DFT results

- CaHfPt2As2 [P63/mmc]: DFT-r2SCAN magnetization M 0.00 μB per atom
- As1 Sb1 Si1 Zn1 [I212121]: r2SCAN+rVV10 magnetization M 0.00 μB per atom
- B4 Gd1 Nd3 O12 [Pm]: DFT-r2SCAN (remark: 4f moments left out; the magnetic order is undecided) magnetization M 0.35 μB per atom
- Ca1 I2 [P-3m1]: rev-vdW-DF2 magnetization M 0.00 μB per atom
- B1 Ir2 Li1 [Fm-3m]: DFT-PBE magnetization M 0.00 μB per atom
- CaPtP [P-6m2]: r2SCAN+rVV10 magnetization M 0.00 μB per atom
- Al2 Ba1 In2 [I4/mmm]: DFT-r2SCAN magnetization M 0.00 μB per atom
- Ru2TaGe [Fm-3m]: DFT-PBEsol magnetization M 0.00 μB per atom
- H3 K1 Sn1 [R3m]: DFT-r2SCAN magnetization M 0.00 μB per atom
- Rb2TlPo6 [P4/mmm]: r2SCAN+rVV10 magnetization M 0.00 μB per atom
- ZrSi2 [Cmcm]: r2SCAN+rVV10 magnetization M 0.00 μB per atom
- I1 In1 [Cmcm]: r2SCAN+rVV10 magnetization M 0.00 μB per atom
- Be3 Dy1 Pt2 [P6/mmm]: DFT-r2SCAN (remark: 4f moments left out) magnetization M 0.00 μB per atom
- O2 Si1 [I-4m2]: r2SCAN+rVV10 magnetization M 0.00 μB per atom
- P4 S1 Zr4 [I4/m]: DFT-r2SCAN magnetization M 0.00 μB per atom
- Ag1 As1 Si1 Te1 [Pca21]: DFT-r2SCAN magnetization M 0.00 μB per atom